Computed values

## P vacancy with added H near the interface of pseudomorphic In0.5Ga0.5As on InP(001), 2.3 Å deep in InP, measured from interface 1
r2SCAN results
remark: one site in one model; not checked against measurements
energy released on binding a free H atom with the Fermi level at the bottom of the In0.5Ga0.5As conduction band: 2.36 eV

## complex of hydrogen with a Ge dangling bond (back-bonded to 2 Ge + 1 O) in the near-interface region of GeO2 on Ge(001), in the germanium, 0.8 Å away from interface 1
HISS results
remark: one site in one model; a lower structure may be missing; not checked against measurements
dissociation energy for release of a free H atom, defect charge q = 0 in both initial and final states: 3.07 eV
E_bind (isolated H atom reference, EF = E_VBM(Ge), > 0 if bound): 3.00 eV
H binding energy with respect to the isolated atom, Fermi energy at the centre of the Ge band gap (positive if binding is favourable): 3.07 eV
binding energy relative to an isolated H atom with the Fermi level at the Ge conduction band minimum (positive = bound): 2.66 eV

## an As vacancy with added H near the interface of Al2O3 on In-terminated InAs(001), 2.0 Å into the InAs from interface 1, the upper cation-terminated (001) face of InAs against Al2O3
HSE06 results
remark: one site in one model; includes a wider rearrangement of the stack; the defect moves or rebonds away from this site; its depth differs with its charge; not checked against measurements
dissociation energy for release of a free H atom, defect charge q = +2 in both initial and final states: 1.81 eV
dissociation energy for release of a free H atom, defect charge q = 0 in both initial and final states: 1.94 eV
dissociation energy for release of a free H atom, defect charge q = -1 in both initial and final states: 1.75 eV
hydrogen binding energy referenced to the free atom (Fermi energy at the InAs valence-band maximum, positive if favourable): 1.42 eV
binding energy relative to an isolated H atom with the Fermi level at midgap of InAs (positive = bound): 1.55 eV

## N vacancy with added H near the Si3N4/Si(001) interface, within non-crystalline Si3N4, 0.3 Å from interface no. 1
HISS results
remark: one site in one model; the carrier is trapped on other atoms nearby; the defect moves or rebonds away from this site; includes a wider rearrangement of the stack; its depth differs with its charge; not checked against measurements
dissociation energy for release of a free H atom, defect charge q = 0 in both initial and final states: 4.71 eV

## C_O + H near the interface of amorphous HfO2 on amorphous InGaZnO4, within non-crystalline InGaZnO4, 3.1 Å from interface no. 1
HISS results
remark: one site in one model; includes a wider rearrangement of the stack; its depth differs with its charge; the passivant doesn't stay bonded at the defect; not checked against measurements
dissociation energy for release of a free H atom, defect charge q = +4 in both initial and final states: 2.13 eV
dissociation energy for release of a free H atom, defect charge q = +3 in both initial and final states: 2.94 eV

## V_O+H near the interface of the Hf0.5Zr0.5O2/SiO2/Si(001) stack, 0.1 Angstrom into the amorphous Hf0.5Zr0.5O2 layer from interface 2, the first SiO2–Hf0.5Zr0.5O2 interface
HSE06 results
remark: one site in one model; the passivant doesn't stay bonded at the defect; includes a wider rearrangement of the stack; its depth differs with its charge; not checked against measurements
dissociation energy for release of a free H atom, defect charge q = 0 in both initial and final states: 1.56 eV
dissociation energy for release of a free H atom, defect charge q = -1 in both initial and final states: 1.69 eV

## B on Si's site with added H near the interface of SiO2 on Si(001) (model 3), 3.5 Å into the Si from interface 1
HSE06 results
remark: one site in one model; not checked against measurements
dissociation energy for release of a free H atom, defect charge q = 0 in both initial and final states: 2.83 eV
dissociation energy for release of a free H atom, defect charge q = -1 in both initial and final states: 1.80 eV
E_bind (isolated H atom reference, EF = E_VBM(Si), > 0 if bound): 2.80 eV
H binding energy with respect to the isolated atom, Fermi energy at the centre of the Si band gap (positive if binding is favourable): 2.23 eV
binding energy relative to an isolated H atom with the Fermi level at the Si conduction band minimum (positive = bound): 1.80 eV

## an O dangling bond (backed by two Hf) with added H near the interface of amorphous HfO2 on monolayer MoS2, 1.5 Å into the amorphous HfO2 from interface 2
HSE06+D3(BJ) results
remark: one site in one model; a lower structure may be missing; not checked against measurements
dissociation energy for release of a free H atom, defect charge q = 0 in both initial and final states: 5.10 eV
E_bind (free H atom reference, >0 = bound), EF = E_VBM of single-layer MoS2: 4.51 eV
atomic H binding energy (positive if bound), EF at mid-gap of single-layer MoS2: 4.53 eV
energy released on binding a free H atom, Fermi level at the conduction band minimum of monolayer MoS2: 3.47 eV

## missing O atom with H added, near the boundary of amorphous Al2O3 on amorphous SiO2, within non-crystalline Al2O3, 2.1 Å from interface no. 1
r2SCAN results
remark: one site in one model; the defect moves or rebonds away from this site; includes a wider rearrangement of the stack; not checked against measurements
dissociation energy for release of a free H atom, EF = E_CBM of a-Al2O3: 3.90 eV

## an O vacancy with added H near the interface of amorphous HfO2 on amorphous Al2O3, 1.9 Å into the amorphous HfO2 from interface 1
r2SCAN results
remark: one site in one model; the defect moves or rebonds away from this site; a lower structure may be missing; the passivant doesn't stay bonded at the defect; a nearby site is lower; a lower state of another sort isn't counted; includes a wider rearrangement of the stack; its depth differs with its charge; not checked against measurements
dissociation energy for release of a free H atom, defect charge q = +2 in both initial and final states: -0.81 eV

## Ga vacancy with added H near the interface of pseudomorphic Al0.25Ga0.75N on GaN(0001), 4.2 Å into the Al0.25Ga0.75N from interface 1, the Ga face, (0001), of GaN against Al0.25Ga0.75N
HISS results
remark: one site in one model; the defect moves or rebonds away from this site; not checked against measurements
dissociation energy for release of a free H atom, defect charge q = +4 in both initial and final states: 4.66 eV
dissociation energy for release of a free H atom, defect charge q = +3 in both initial and final states: 4.27 eV
dissociation energy for release of a free H atom, defect charge q = +2 in both initial and final states: 3.84 eV
hydrogen binding energy referenced to the free atom (Fermi energy at the GaN valence-band maximum, positive if favourable): 4.66 eV

## H-decorated V_O near the interface between the (001) face of monoclinic HfO2 and amorphous SiO2, within non-crystalline SiO2, 2.0 Å from interface no. 1
HSE06 results
remark: one site in one model; includes a wider rearrangement of the stack; not checked against measurements
dissociation energy for release of a free H atom, defect charge q = +1 in both initial and final states: 4.17 eV
binding energy (positive if bound) relative to a free H atom (Fermi level at mid-gap of monoclinic HfO2): 2.75 eV